Simulation summary

We ran optB88-vdW on 3R-NbSe2 in R3m (remark: without LO-TO splitting) and found that its ω_max(Γ) is 268 cm-1. When tetragonal Au₃Ni in #123 (-1.5% (001) biaxial strain) is calculated with r²SCAN (remark: without LO-TO splitting), the ω_max(Γ) is 212 cm-1. We ran PBEsol on InGa2AlSb4 in I-4 (+2% uniaxial strain along [110]) (remark: without LO-TO splitting) and found that its ω_max(Γ) is 294 cm-1. We ran PBEsol on NbVN2 in Pmc21 (remark: without LO-TO splitting) and found that its ω_max(Γ) is 625 cm-1.